Calculated properties

a-Zr0.6Hf0.4O1.22N0.52/4H-SiC interface | r²SCAN (remark: a learned potential made the glass) | mass density of the insulator: 7.056 g/cm3 | optical dielectric constant of the insulator: 5.523
a-Mg0.8Zn0.2O0.73N0.18/GaN interface | r²SCAN (remark: a learned potential made the glass) | mass density of the insulator: 3.312 g/cm3 | optical dielectric constant of the insulator: 3.636
amorphous Si0.8B0.2O1.38N0.35 on InAs | r²SCAN (remark: a learned potential made the glass; this method failed its lab check) | mass density of the insulator: 2.250 g/cm3 | optical dielectric constant of the insulator: 2.360
a-Pr0.6Ga0.4O1.5/Si interface | r²SCAN (remark: a learned potential made the glass; this method failed its lab check) | mass density of the insulator: 5.994 g/cm3 | optical dielectric constant of the insulator: 3.855
a-Y0.6Si0.4O1.7/GaN interface | r²SCAN (remark: a learned potential made the glass) | mass density of the insulator: 4.061 g/cm3 | optical dielectric constant of the insulator: 3.127
a-Y0.8Sr0.2O1.2N0.13/SiGe3 interface | r²SCAN (remark: a learned potential made the glass; this method failed its lab check) | mass density of the insulator: 4.750 g/cm3 | optical dielectric constant of the insulator: 3.904
a-MgO/Si interface | r²SCAN (remark: a learned potential made the glass; this method failed its lab check) | mass density of the insulator: 2.906 g/cm3 | optical dielectric constant of the insulator: 2.899
a-Ta0.8Si0.2O2.4/Ga2AsSb interface | r²SCAN (remark: a learned potential made the glass; this method failed its lab check) | mass density of the insulator: 5.879 g/cm3 | optical dielectric constant of the insulator: 3.492
amorphous La0.7Ta0.3O1.54N0.17 on GaN | r²SCAN (remark: a learned potential made the glass) | mass density of the insulator: 6.700 g/cm3 | optical dielectric constant of the insulator: 4.281
amorphous HfO2 on InAs | r²SCAN (remark: a learned potential made the glass; this method failed its lab check) | mass density of the insulator: 8.912 g/cm3 | optical dielectric constant of the insulator: 4.128
a-SiO2/InSb interface | r²SCAN (remark: a learned potential made the glass; this method failed its lab check) | mass density of the insulator: 2.308 g/cm3 | optical dielectric constant of the insulator: 2.179
a-Si0.6Dy0.4O1.54N0.17/GaN interface | r²SCAN (remark: a learned potential made the glass) | mass density of the insulator: 4.846 g/cm3 | optical dielectric constant of the insulator: 2.960
a-LaYO3/4H-SiC interface | r²SCAN (remark: a learned potential made the glass) | mass density of the insulator: 5.471 g/cm3 | optical dielectric constant of the insulator: 3.926
a-Si0.7La0.3O1.85/WS2 monolayer interface | r²SCAN (remark: a learned potential made the glass; this method failed its lab check) | mass density of the insulator: 3.564 g/cm3 | optical dielectric constant of the insulator: 2.716
amorphous Si0.5Y0.5O1.27N0.32 on GaN | r²SCAN (remark: a learned potential made the glass) | mass density of the insulator: 3.876 g/cm3 | optical dielectric constant of the insulator: 3.309
amorphous Si0.6Ho0.4O1.8 on Si | r²SCAN (remark: a learned potential made the glass; this method failed its lab check) | mass density of the insulator: 4.749 g/cm3 | optical dielectric constant of the insulator: 2.756
a-P2Zr2O9/4H-SiC interface | r²SCAN (remark: a learned potential made the glass) | mass density of the insulator: 3.295 g/cm3 | optical dielectric constant of the insulator: 2.894
amorphous Hf0.9P0.1O2.05 on SiGe3 | r²SCAN (remark: a learned potential made the glass; this method failed its lab check) | mass density of the insulator: 7.890 g/cm3 | optical dielectric constant of the insulator: 3.759
amorphous Lu0.8Sc0.2O1.5 on GaN | r²SCAN (remark: a learned potential made the glass) | mass density of the insulator: 8.236 g/cm3 | optical dielectric constant of the insulator: 3.733
a-Mg0.9Sc0.1O1.05/GaN interface | r²SCAN (remark: a learned potential made the glass) | mass density of the insulator: 2.980 g/cm3 | optical dielectric constant of the insulator: 3.023
a-Al0.5Hf0.5O1.07N0.46/4H-SiC interface | r²SCAN (remark: a learned potential made the glass) | mass density of the insulator: 6.771 g/cm3 | optical dielectric constant of the insulator: 4.158
amorphous Ta0.9Be0.1O2.35 on GaN | r²SCAN (remark: a learned potential made the glass) | mass density of the insulator: 6.689 g/cm3 | optical dielectric constant of the insulator: 3.859
a-MgO/InSb interface | r²SCAN (remark: a learned potential made the glass; this method failed its lab check) | mass density of the insulator: 2.906 g/cm3 | optical dielectric constant of the insulator: 2.899
a-CaSnO3/4H-SiC interface | r²SCAN (remark: a learned potential made the glass) | mass density of the insulator: 4.657 g/cm3 | optical dielectric constant of the insulator: 3.509
a-Si0.7Ga0.3O1.85/GaN interface | r²SCAN (remark: a learned potential made the glass) | mass density of the insulator: 2.716 g/cm3 | optical dielectric constant of the insulator: 2.291
a-HfO2/WS2 monolayer interface | r²SCAN (remark: a learned potential made the glass; this method failed its lab check) | mass density of the insulator: 8.912 g/cm3 | optical dielectric constant of the insulator: 4.128
amorphous Zr0.7Si0.3O2 on SiGe | r²SCAN (remark: a learned potential made the glass; this method failed its lab check) | mass density of the insulator: 4.330 g/cm3 | optical dielectric constant of the insulator: 3.728
a-Si0.7Ta0.3O2.15/InP interface | r²SCAN (remark: a learned potential made the glass; this method failed its lab check) | mass density of the insulator: 3.648 g/cm3 | optical dielectric constant of the insulator: 2.543
a-Si0.6Sr0.4O1.6/GaN interface | r²SCAN (remark: a learned potential made the glass) | mass density of the insulator: 3.243 g/cm3 | optical dielectric constant of the insulator: 2.508
a-B0.9Si0.1O1.13N0.28/GaAs interface | r²SCAN (remark: a learned potential made the glass; this method failed its lab check) | mass density of the insulator: 1.644 g/cm3 | optical dielectric constant of the insulator: 2.157
a-Si0.9Zr0.1O2/4H-SiC interface | r²SCAN (remark: a learned potential made the glass) | mass density of the insulator: 2.468 g/cm3 | optical dielectric constant of the insulator: 2.275
a-BeO/MoTe2 monolayer interface | r²SCAN (remark: a learned potential made the glass; this method failed its lab check) | mass density of the insulator: 2.383 g/cm3 | optical dielectric constant of the insulator: 2.650